Computed values

Calculations on cadmium-doped InAlP₂ (P-4m2) containing 6.8×10²⁰ cm⁻³ of substitutional Cd_Al (6.25% of that sublattice) (atomically ordered alloy, neutral dopants on a regular lattice, r2SCAN cell of the dopant-free crystal, SOC off) with LAK on r²SCAN geometries (remark: not checked against measurements) yield a spectral weight of the band crossing EF after unfolding of 69 %, a projection of the band onto Cd atoms at the Fermi surface of 4.8 % and a host band weight on the substitution site before doping (at the Fermi surface) of 0.4 %.
Calculations on heavily germanium-doped AlAs (F-43m, 1.4×10²¹ dopant atoms/cm³ on 6.25% of the arsenic sites) (periodic charge-neutral doping, pristine r2SCAN lattice constants, SOC not included) with TASK on r²SCAN geometries (remark: not checked against measurements) yield a spectral weight of the band crossing EF after unfolding of 59 %, a projection of the band onto Ge atoms at the Fermi surface of 24 % and a host band weight on the substitution site before doping (at the Fermi surface) of 5.2 %.
With LAK on r²SCAN geometries, we obtain for heavily phosphorus-doped ZnSe (F-43m, 1.4×10²¹ dopant atoms/cm³ on 6.25% of the selenium sites) (periodic charge-neutral doping, pristine r2SCAN lattice constants, SOC not included) (remark: not checked against measurements) a spectral weight of the band crossing EF after unfolding of 69 %, a projection of the band onto P atoms at the Fermi surface of 16 % and a host band weight on the substitution site before doping (at the Fermi surface) of 4.8 %.
Calculations on thallium-doped Si₃Ge (P-4m2) containing 7.5×10²⁰ cm⁻³ of substitutional Tl_Si (2.08% of that sublattice) (ordered alloy, periodic neutral dopants, 2Si+2Ge neighbor site, undoped r2SCAN lattice parameters, site sym. mm2, w/o SOC) with LAK on r²SCAN geometries (remark: not checked against measurements; another form is close in energy, and other methods may prefer it; the band is ill-defined at some k-points) yield a spectral weight of the band crossing EF after unfolding of 63 %, a projection of the band onto Tl atoms at the Fermi surface of 11 % and a host band weight on the substitution site before doping (at the Fermi surface) of 1.4 %.